r2SCAN meta-GGA run on AlP (space group F-43m), in shear on (111) along [-1-12], other stresses relaxed finished: shear modulus (at small strain) = 42 GPa
r²SCAN+rVV10 run on amorphous phase of GeSe, reaction Ge-Ge + H2O → Ge-OH + H-Ge of one molecule with one Ge-Ge bond, reactant complex, at a typical 2.47 Å Ge–Ge bond, attacked Ge bonded to 2 Se and 2 Ge, leaving Ge to 2 Se and 2 Ge at 91°, 102° and 151° to the bond (remark: a learned potential made the glass) finished: Bader charge of the attacked Ge = 0.53 e, Bader charge of the leaving Ge = 0.52 e, Bader charge of the molecule's O = -1.27 e, Bader charge of the transferred H = 0.61 e